We ran r2SCAN meta-GGA on Nb2TaMo in C2/m and found that its mean distance d_avg of the 8 nearest atoms from the Ta site is 2.823 Å.